{"formula": "a regular In-O bond near the interface of amorphous Al2O3 on amorphous InGaZnO4", "case": "2.0 Å into the amorphous InGaZnO4 from interface 1, total charge 0, reaction: In-O + NH3 → In-NH2 + H-O", "xc": "RPBE + transition-state theory with a kT/h prefactor", "remark": "one path at one site in one model; the bonds that change differ from those named; an end point may not be fully relaxed; more than one step, with one saddle converged; not checked against measurements", "log₁₀ of the forward reaction rate (s⁻¹) including zero-point energy at 125 °C": 2.8, "log₁₀ of the forward reaction rate (s⁻¹) including zero-point energy at 400 °C": 7.2}
{"formula": "a Si dangling bond (backed by two Si and one O) near the interface of Al2O3 on Si(001)", "case": "0.6 Å into the Si from interface 2, the lower (001) face of Si against Al2O3, total charge +1, reaction: Si-H + H on an anion → bare Si + H2", "xc": "r2SCAN + transition-state theory with a kT/h prefactor", "remark": "one path at one site in one model; the reactants have a lower arrangement; the same calculation in HSE06 missed its lab check", "log₁₀ of the forward reaction rate (s⁻¹) including zero-point energy at 125 °C": 10.2, "log₁₀ of the forward reaction rate (s⁻¹) including zero-point energy at 400 °C": 11.5}
{"formula": "normal As-As bond close to the interface between Al2O3 and the As-terminated GaAs(001) surface", "case": "1.0 Å into the GaAs from interface 1, the upper As-terminated (001) face of GaAs against Al2O3, total charge 0, reaction: As-As + H2 → As-H + H-As", "xc": "RPBE + transition-state theory with a kT/h prefactor", "remark": "one path at one site in one model; not checked against measurements", "log₁₀ of the forward reaction rate (s⁻¹) including zero-point energy at 125 °C": -3.3, "log₁₀ of the forward reaction rate (s⁻¹) including zero-point energy at 400 °C": 3.6, "zero-point-corrected log10 of the reverse reaction rate in s⁻¹ at 125 °C": 3.3, "zero-point-corrected log10 of the reverse reaction rate in s⁻¹ at 400 °C": 7.5}
{"formula": "Si_3≡Si• near SiO2 on Si0.75Ge0.25(001) strained to the Si lattice", "case": "0.8 Å into the Si0.75Ge0.25 from interface 2, total charge 0, reaction: Si• + H2 → Si-H + H", "xc": "RPBE + transition-state theory with a kT/h prefactor", "remark": "one path at one site in one model; the released atom ends up bonded, not free; an end point may not be fully relaxed; the same calculation in HSE06 missed its lab check", "log₁₀ of the forward reaction rate (s⁻¹) including zero-point energy at 125 °C": 0.9, "log₁₀ of the forward reaction rate (s⁻¹) including zero-point energy at 400 °C": 6.0}
{"formula": "vacant O site near the interface of (001)-oriented monoclinic HfO2 on amorphous SiO2", "case": "2.2 Å into the amorphous SiO2 from interface 1, total charge +1, reaction: among the atoms of Si-H-Si, a step that breaks Hf-O, Hf-O, Si-O, Si-O and Si-H and forms Si-Si and O-H", "xc": "r2SCAN + transition-state theory with a kT/h prefactor", "remark": "one path at one site in one model; a more direct path may be much lower; may include a change elsewhere in the stack; not checked against measurements", "log₁₀ of the forward reaction rate (s⁻¹) including zero-point energy at 125 °C": -29.1, "log₁₀ of the forward reaction rate (s⁻¹) including zero-point energy at 400 °C": -11.7}
{"formula": "near-interface Ga dangling bond with three N back-bonds at SiO2 on both polar faces of GaN", "case": "0.7 Å into the GaN from interface 1, the Ga face, (0001), of GaN against SiO2, total charge 0, reaction: Ga• + H2O → Ga-OH + H", "xc": "r2SCAN+rVV10 + transition-state theory with a kT/h prefactor", "remark": "one path at one site in one model; the released atom ends up bonded, not free; more than one step, with one saddle converged; not checked against measurements", "log₁₀ of the forward reaction rate (s⁻¹) including zero-point energy at 125 °C": -6.1, "log₁₀ of the forward reaction rate (s⁻¹) including zero-point energy at 400 °C": 1.9}
{"formula": "an O vacancy near the interface of amorphous HfO2 on amorphous InGaZn4O7", "case": "0.9 Å into the amorphous InGaZn4O7 from interface 2, total charge 0, reaction: the O vacancy + H2 → 2 H on its cations", "xc": "HSE06 + transition-state theory with a kT/h prefactor", "remark": "one path at one site in one model; an end point may not be fully relaxed; more than one step, with one saddle converged; not checked against measurements", "log₁₀ of the forward reaction rate (s⁻¹) including zero-point energy at 125 °C": 9.1, "log₁₀ of the forward reaction rate (s⁻¹) including zero-point energy at 400 °C": 10.9, "zero-point-corrected log10 of the reverse reaction rate in s⁻¹ at 125 °C": 3.2, "zero-point-corrected log10 of the reverse reaction rate in s⁻¹ at 400 °C": 7.4}
{"formula": "O-vacancy defect near the interface of an amorphous HfO2 film on amorphous InGa3Zn2O8", "case": "1.7 Å into the amorphous InGa3Zn2O8 from interface 2, total charge +1, reaction: H in the O vacancy → the vacancy + H on a nearby anion", "xc": "r2SCAN + transition-state theory with a kT/h prefactor", "remark": "one path at one site in one model; not checked against measurements", "log₁₀ of the forward reaction rate (s⁻¹) including zero-point energy at 125 °C": -4.5, "log₁₀ of the forward reaction rate (s⁻¹) including zero-point energy at 400 °C": 2.9, "zero-point-corrected log10 of the reverse reaction rate in s⁻¹ at 125 °C": -4.9, "zero-point-corrected log10 of the reverse reaction rate in s⁻¹ at 400 °C": 2.6}
{"formula": "near-interface regular Hf–O bond, a-HfO2 on a-InGaZnO4", "case": "1.5 Å into the amorphous HfO2 from interface 2, total charge 0, reaction: Hf-O + H2 → Hf-H + H-O", "xc": "HSE06 + transition-state theory with a kT/h prefactor", "remark": "one path at one site in one model; an end point may not be fully relaxed; not checked against measurements", "log₁₀ of the forward reaction rate (s⁻¹) including zero-point energy at 125 °C": 3.6, "log₁₀ of the forward reaction rate (s⁻¹) including zero-point energy at 400 °C": 7.6, "zero-point-corrected log10 of the reverse reaction rate in s⁻¹ at 125 °C": 8.9, "zero-point-corrected log10 of the reverse reaction rate in s⁻¹ at 400 °C": 10.8}
{"formula": "O-vacancy defect near the interface of an amorphous HfO2 film on amorphous In3GaZn2O8", "case": "1.2 Å into the amorphous In3GaZn2O8 from interface 1, total charge 0, reaction: the O vacancy + H2 → 2 H on its cations", "xc": "HISS + transition-state theory with a kT/h prefactor", "remark": "one path at one site in one model; not checked against measurements", "log₁₀ of the forward reaction rate (s⁻¹) including zero-point energy at 125 °C": 0.8, "log₁₀ of the forward reaction rate (s⁻¹) including zero-point energy at 400 °C": 6.0, "zero-point-corrected log10 of the reverse reaction rate in s⁻¹ at 125 °C": -8.1, "zero-point-corrected log10 of the reverse reaction rate in s⁻¹ at 400 °C": 0.7}
{"formula": "SiO2 on a Si(001) substrate", "case": "Si dangling bond (backed by three Si, a model of the Pb1 centre) near the interface, 0.6 Å into the Si from interface 2, total charge 0, reaction: Si-H + HF → Si-F + H2", "xc": "HSE06 + transition-state theory with a kT/h prefactor", "remark": "one path at one site in one model; not checked against measurements", "log₁₀ of the forward reaction rate (s⁻¹) including zero-point energy at 125 °C": -6.0, "log₁₀ of the forward reaction rate (s⁻¹) including zero-point energy at 400 °C": 1.9}
{"formula": "near-interface regular In–O bond, a-Al2O3 on a-InGaZn4O7", "case": "2.0 Å into the amorphous InGaZn4O7 from interface 2, total charge 0, reaction: among the atoms of In-O + HF, a step that breaks In-O, Zn-F, Zn-O, Zn-O, O-H and Al-O and forms In-F, Zn-O, Zn-O, Zn-F, O-Al, Al-O and O-H", "xc": "HSE06 + transition-state theory with a kT/h prefactor", "remark": "one path at one site in one model; a more direct path may be much lower; not checked against measurements", "log₁₀ of the forward reaction rate (s⁻¹) including zero-point energy at 125 °C": 7.3, "log₁₀ of the forward reaction rate (s⁻¹) including zero-point energy at 400 °C": 9.8, "zero-point-corrected log10 of the reverse reaction rate in s⁻¹ at 125 °C": -1.0, "zero-point-corrected log10 of the reverse reaction rate in s⁻¹ at 400 °C": 4.9}
{"formula": "C DB backed by three Si atoms near the interface of SiO2 with the polar faces of 4H-SiC, interface model 4", "case": "0.8 Å into the 4H-SiC from interface 2, the C face, (000-1), of 4H-SiC against SiO2, total charge 0, reaction: C• + H2 → C-H + H", "xc": "HSE06 + transition-state theory with a kT/h prefactor", "remark": "one path at one site in one model; this method missed its lab check", "log₁₀ of the forward reaction rate (s⁻¹) including zero-point energy at 125 °C": 7.3, "log₁₀ of the forward reaction rate (s⁻¹) including zero-point energy at 400 °C": 9.8, "zero-point-corrected log10 of the reverse reaction rate in s⁻¹ at 125 °C": 6.4, "zero-point-corrected log10 of the reverse reaction rate in s⁻¹ at 400 °C": 9.3}
{"formula": "near-interfacial regular Si-O bond in model 2 of the amorphous SiO2/InGaZnO4 stack, both layers being amorphous", "case": "2.1 Å into the amorphous SiO2 from interface 1, total charge 0, reaction: Si-O + H2O → Si-OH + H-O", "xc": "r2SCAN+rVV10 + transition-state theory with a kT/h prefactor", "remark": "one path at one site in one model; may include a change elsewhere in the stack; not checked against measurements", "log₁₀ of the forward reaction rate (s⁻¹) including zero-point energy at 125 °C": -8.1, "log₁₀ of the forward reaction rate (s⁻¹) including zero-point energy at 400 °C": 0.7, "zero-point-corrected log10 of the reverse reaction rate in s⁻¹ at 125 °C": -1.4, "zero-point-corrected log10 of the reverse reaction rate in s⁻¹ at 400 °C": 4.7}
{"formula": "near-interface N dangling bond in Al2O3/Al0.25Ga0.75N(0001) with two N-Ga back bonds and one N-Al back bond", "case": "1.1 Å into the Al0.25Ga0.75N from interface 2, the N face, (000-1), of Al0.25Ga0.75N against Al2O3, total charge 0, reaction: N-H + H′2 → N-H′ + HH′", "xc": "HSE06 + transition-state theory with a kT/h prefactor", "remark": "one path at one site in one model; not checked against measurements", "log₁₀ of the forward reaction rate (s⁻¹) including zero-point energy at 125 °C": -19.4, "log₁₀ of the forward reaction rate (s⁻¹) including zero-point energy at 400 °C": -5.9, "zero-point-corrected log10 of the reverse reaction rate in s⁻¹ at 125 °C": -19.4, "zero-point-corrected log10 of the reverse reaction rate in s⁻¹ at 400 °C": -6.0}
{"formula": "regular Si-O bond near the interface of HfO2/SiO2 on Si(001)", "case": "1.7 Å into the amorphous SiO2 from interface 1, the upper (001) face of Si against SiO2, total charge 0, reaction: among the atoms of Si-O + H2O, a step that breaks Hf-O and O-H and forms O-H and Si-O", "xc": "HISS + transition-state theory with a kT/h prefactor", "remark": "one path at one site in one model; a more direct path may be much lower; an end point may not be fully relaxed; not checked against measurements", "log₁₀ of the forward reaction rate (s⁻¹) including zero-point energy at 125 °C": -26.6, "log₁₀ of the forward reaction rate (s⁻¹) including zero-point energy at 400 °C": -10.2, "zero-point-corrected log10 of the reverse reaction rate in s⁻¹ at 125 °C": 5.2, "zero-point-corrected log10 of the reverse reaction rate in s⁻¹ at 400 °C": 8.6}